Computed values

[GGA-PBEsol] Zn2Cu3Mg, (10-10) surface slab, ≈11 Å thick, Cu → Ni substitution at the outermost Cu sites: density of states within about 0.2 eV of the Fermi level = 0.411 states/eV per atom
[r²SCAN] Zn2Ba3P4 in C2/m: lattice constant a = 16.58 Å, lattice constant b = 4.368 Å, lattice constant c = 7.042 Å, density = 4.747 g/cm³, mean distance to the nearest neighbour = 2.675 Å, β of the conventional cell = 113.8 °